- O1 Sr1 [No. 225], (211) cleavage, interlayer spacing 1.05 Å at the cut, mixed Sr/O termination on both faces: PBEsol on rescaled r²SCAN geometries (remark: not checked against measurements) rigid work of separation (both faces together, unrelaxed) 4.83 J/m², peak traction (in rigid separation, estimated at r2SCAN's peak opening) 22.3 GPa